compound, system, method, remark, "energy of the relaxed post-impact slab and all outgoing species at rest, relative to the initial slab plus the isolated projectile [eV]"
"(2×1)-O phase on Mo(110), with half a monolayer of O in threefold hollow sites", "one impact of a neutral 50 eV Ar atom, incident at 55° from the normal, on a line that passes 1.28 Å from O 1.1 Å above the top and 1.56 Å from Mo at the top, slab at 0 K", PBEsol on r2SCAN geometries, "not checked against measurements; one trajectory, not a mean", 2.20
low-quartz SiO2(0001) with 5.6 HF per nm² in addition to 9.7 geminal silanols per nm², "one impact of a neutral 25 eV Ar atom, normal incidence, aimed 0.1 Å from the highest Si atom, on a line passing 0.63 Å from O 3.1 Å above the top and 0.63 Å from H 2.6 Å above the top, slab at 0 K", PBEsol on r2SCAN geometries, "not checked against measurements; a longer run might end differently; one trajectory, not a mean", 2.25
bare monoclinic HfO2(-111), "one impact of a neutral 50 eV Xe atom, incident along the normal, on a line that passes 0.80 Å from O 1.2 Å below the top and 1.59 Å from Hf 1.2 Å below the top, slab at 0 K", DFT-r2SCAN, "not checked against measurements; one trajectory, not a mean", 6.31
Si(100)-(2×1):Cl with one Cl per dimer Si atom, "one impact of a neutral 50 eV Xe atom, polar angle 0°, aim 0.1 Å from highest Si, trajectory clearing Cl at 1.9 Å above the top by 0.75 Å and Si at the top by 0.10 Å, T_slab = 0 K", PBEsol on r2SCAN geometries, "not checked against measurements; a longer run might end differently; not converged with the k-mesh; one trajectory, not a mean", 6.76